Computed values

Within r2SCAN+U with 2 eV on V, a (120)-oriented surface of Magnéli phase V4O7 (on: anion, u: V 2) is found to have an adsorption energy of atomic hydrogen on a surface anion of -1.11 eV.